Computed values

At the GGA-PBEsol level, Cu2HgGeS3Se (Cm) shows a shear modulus (Hill average) of 26.75 GPa, a Young's modulus (Hill average) of 71.80 GPa, a Poisson's ratio (Hill average) of 0.342, a longitudinal speed of sound in a polycrystal of 4.363 km/s, a transverse speed of sound in a polycrystal of 2.139 km/s and an elastic Debye temperature of 261.6 K.